Computed values

| Formula | Symmetry | Functional | Result |
|---|---|---|---|
| orthorhombic Ir₂RhW₂B₅ | Imm2 | r2SCAN | plasma frequency 4.10 eV; rms Fermi velocity 4.85 ×10⁵ m/s; resistivity times mean free path 15.1 ×10⁻¹⁶ Ω m²; lowest plasma frequency 3.31 eV; highest plasma frequency 4.59 eV; resistivity times mean free path along best axis 12.0 ×10⁻¹⁶ Ω m² |
| C16H14Cl2Cu2N2O2 | P21/c | r2SCAN+rVV10 | bulk modulus 18 GPa |
| triclinic Cu₂FeTi₃P₆O₂₄ | P1 | r2SCAN+U | net magnetic moment 0.11 μB per atom |
| tetragonal Rh₂AlO₆ | P4₂/mnm | r2SCAN | mean Bader basin volume (Al) 3.2 Å³; mean Bader basin volume (Rh) 10.3 Å³; mean Bader basin volume (O) 10.8 Å³ |
| orthorhombic Zn₂RhLa | Pmmn | r2SCAN | states at the Fermi level 0.41 per eV per atom |
| cubic InCa₃Cs₄Br₁₂ | Im3̄m | r2SCAN+rVV10 | electron density of states mass 2.4 m_e; effective density of conduction states at 300 K 9.2e+19 per cm³; distance to the next conduction band of its spin 2.55 eV; hole mass 2.2 m_e; hole density of states mass 3.7 m_e; effective density of valence states at 300 K 1.8e+20 per cm³ |
| monoclinic AgCe₂Cs₃Se₆ | C2/m | r2SCAN+rVV10 shifted to the HSE06 gap | computed onset above band gap 0.09 eV; onset of direct absorption at 10 per μm 1.74 eV; direct absorption at 589 nm 9.8 per μm; efficiency of an ideal solar cell 0.5 μm thick by direct absorption 29.1 % |
| tetragonal Pd₅HfSb | P4/mmm | r2SCAN | mean Bader basin volume (Hf) 12.4 Å³; mean Bader basin volume (Pd) 17.8 Å³; mean Bader basin volume (Sb) 20.4 Å³ |